Computed values

In4Al2B2Sb5As3 (Imm2, no. 44) was studied in LDA (remark: doubtful: it includes the strain energy of another functional's geometry), where its energy of mixing from In2AlBAs4 and In2AlBSb4 in the Amm2 structure equals 57.09 meV/atom.